Computed values

* ordered Ge0.5Sn0.5Te [P4/mmm], shear strain of +4.5% between the [001] and [110] directions: DFT (PBEsol) E_strain 3.899 meV/atom, shear stress 0.980 GPa
* HfCsCl3 [P63/mmc]: DFT (r2SCAN) calculated density 4.875 g/cm³, mean nearest-neighbour (NN) spacing 2.805 Å, a-axis lattice constant 7.701 Å, c 5.542 Å, mean distance between the chlorine site and the 2 closest atoms 2.618 Å